* Rb2HgSnBr6 (R-3): r2SCAN+rVV10 electrons per atom (filled shells, Rb 4p) 6.0, band centre from the valence band top (filled shells, Rb 4p) -10.71 eV, electrons per atom (filled shells, Hg 5d) 10, band centre from the valence band top (filled shells, Hg 5d) -6.71 eV, electrons per atom (filled shells, Sn 5s) 1.9, band centre from the valence band top (filled shells, Sn 5s) -5.45 eV